Calculated properties

* the gas-phase dissociative ionization e⁻ + SnMe3(SiMe3) → SnMe2(SiMe3)⁺ + CH3 + 2 e⁻: ωB97M-V//ωB97X-D3(BJ) (remark: not checked against measurements) thermochemical threshold energy at 0 K 8.84 eV
* dissociative electron capture by gaseous AlCl(OH)2 to give Al(OH)2 + Cl⁻: CCSD(T)//ωB97X-D3(BJ) (remark: not checked against measurements) thermochemical threshold energy at 0 K 1.59 eV
* F-loss channel forming TaO⁻ in DEA to gaseous TaOF: r2SCAN-D4//ωB97X-D3(BJ) (remark: not checked against measurements) thermochemical threshold energy at 0 K 5.28 eV
* reaction CFBr$_{3}$(g) + e⁻ → CBr$_{3}$(g) + F⁻(g): r2SCAN-D4//ωB97X-D3(BJ) (remark: not checked against measurements) thermochemical threshold energy at 0 K 1.03 eV
* gas-phase DEA channel WF$_{4}$(OH) + e⁻ → WF$_{4}$ + OH⁻: r2SCAN-D4//ωB97X-D3(BJ) (remark: not checked against measurements) thermochemical threshold energy at 0 K 2.51 eV
* the gas-phase dissociative electron attachment e⁻ + YCl2Br → YClBr + Cl⁻: r2SCAN-D4//ωB97X-D3(BJ) (remark: not checked against measurements) thermochemical threshold energy at 0 K 1.76 eV
* electron-impact ion-pair formation from gas-phase ZnCl(NC$_{4}$H$_{8}$) giving Zn(NC$_{4}$H$_{8}$)⁺ and Cl⁻, ligand: pyrrolidino: ωB97M-V//ωB97X-D3(BJ) (remark: not checked against measurements) thermochemical threshold energy at 0 K 8.05 eV
* gas-phase ion-pair formation e⁻ + PCl2(SMe) → PCl2⁺ + SMe⁻ + e⁻: CCSD(T)//ωB97X-D3(BJ) (remark: not checked against measurements) thermochemical threshold energy at 0 K 9.44 eV
* the gas-phase dissociative ionization e⁻ + SO2Br2 → SO2Br⁺ (rearranged) + Br + 2 e⁻: B2GP-PLYP-D3(BJ)//ωB97X-D3(BJ) (remark: not checked against measurements) thermochemical threshold energy at 0 K 11.51 eV
* gas-phase dissociative ionization e⁻ + HfCl2(OMe)2 → HfCl(OMe)2⁺ + Cl + 2 e⁻: B2GP-PLYP-D3(BJ)//ωB97X-D3(BJ) (remark: not checked against measurements) thermochemical threshold energy at 0 K 11.82 eV
* non-resonant production of the Br⁺/F⁻ ion pair by electron impact on gaseous BrF: B2GP-PLYP-D3(BJ)//ωB97X-D3(BJ) (remark: not checked against measurements) thermochemical threshold energy at 0 K 10.71 eV
* gas-phase dissociative ionization e⁻ + AsHPh → AsH + Ph⁺ + 2 e⁻: ωB97M-V//ωB97X-D3(BJ) (remark: not checked against measurements) thermochemical threshold energy at 0 K 11.18 eV
* gas-phase dissociative ionization e⁻ + iPrCp → C5H4 (SMILES [C]1C=CC=C1) + iPr⁺ + 2 e⁻, parent molecule: isopropylcyclopentadienyl radical: CCSD(T)//ωB97X-D3(BJ) (remark: not checked against measurements) thermochemical threshold energy at 0 K 11.79 eV
* the gas-phase dissociative electron attachment e⁻ + InMe(iBu) → In(iBu) + CH3⁻: B2GP-PLYP-D3(BJ)//ωB97X-D3(BJ) (remark: not checked against measurements) thermochemical threshold energy at 0 K 1.09 eV
* the gas-phase ion-pair formation e⁻ + MeSO3H → CH3SO3⁺ (rearranged) + H⁻ + e⁻, parent molecule: methanesulfonic acid: PBE0-D3(BJ)//ωB97X-D3(BJ) (remark: not checked against measurements) thermochemical threshold energy at 0 K 12.57 eV
* gas-phase dissociative ionization e⁻ + C6H5I → C6H4I⁺ (SMILES Ic1[c]cccc1) + H + 2 e⁻, parent molecule: iodobenzene: ωB97M-V//ωB97X-D3(BJ) thermochemical threshold energy at 0 K 13.03 eV